LaMg₂ (space group P6₃/mmc) by r²SCAN => density of states at the Fermi level 0.96 per eV per atom
Ba₂ScCl₇ (space group P2₁/c) by r²SCAN+rVV10 => valence-band separation Ev1 − Ev2 0.00 eV